Q: What does HSE06 ΔSCF on r2SCAN+rVV10 geometries give for a surface In atom (bonded to 3 P, and to N of the adsorbate; 0.3 Å below the adsorbate-free surface's top heavy atom) beside intact adsorbed HfCp(NMe2)3 on clean InP(110) (coverage 0.68 per nm²) (remark: its lab check passed, but had no case like this; its calibration, in a metal, may not carry over)?
A: The In 3d5/2 binding energy (referenced to the vacuum level of the adsorbate-free surface, calibrated to one measured line) is 449.10 eV.

Task: estimate the r2SCAN+rVV10 result for the removal of one surface atom as GeCl4(g) on pristine rutile GeO$_{2}$(110) after substitution of 2 Cl for each of 5.6 O/nm² (1.07 nm² cell) (remark: not checked against measurements; a rebuilt layer, which a real surface needn't reach; an upper bound; sensitive to the slab's thickness).
Answer: energy of removal at the most favourable site found, using surface ligands where any are needed 1.04 eV

Task: estimate the rev-vdW-DF2 result for an ordered monolayer of the carboxylic acid C11H5F17O2 (R-COOH → RCOO* + H*, R = 1H,1H,2H,2H-perfluorodecyl, H* on a surface anion) on uncovered (0001) surface of the hexagonal phase of La$_{2}$O$_{3}$ (2.49 molecules per nm², 1 per cell) (remark: this kind of calculation missed its lab check; such tilts were far too large; includes a rearrangement of the surface).
Answer: chain tilt θ$_{t}$ away from the perpendicular to the surface 52 deg

Task: estimate the r2SCAN ΔSCF result for an In atom (with a share of the trapped electrons; neighbours O at 2.12, 2.21, 2.26, 2.31 and 2.48 Å; nearest metal Ga at 2.77 Å; 2.0 Å from the defect) at an O vacancy (charge 0; the missing O was bonded to 2 In and 1 Ga; nearest metals Ga at 1.6 Å, In at 2.0 Å, In at 2.6 Å, In at 3.1 Å and In at 3.4 Å) in amorphous In-Ga mixed oxide with a molar In-to-Ga ratio of 2:1 (remark: not checked against measurements; a learned potential made the glass).
Answer: XPS chemical shift ΔE$_{b}$ of the In 3d level relative to its mean in the defect-free film -0.13 eV